Zr3CN (R3c), O substituting for N, 1 in 6 | r²SCAN | ΔE_sub -2.10 eV
Ga2Al3 (No. 12), (010) face, 7.4 Å thick film | GGA-PBE | work function Φ 3.99 eV
tetragonal tin difluoride, (001) face, 8.2 Å thick film | GGA-PBE | electron affinity 2.06 eV
rock-salt TaC (Fm-3m) | GGA-PBE | density of electronic states g(E) within roughly 0.4 eV on either side of the Fermi level 0.303 states/eV per atom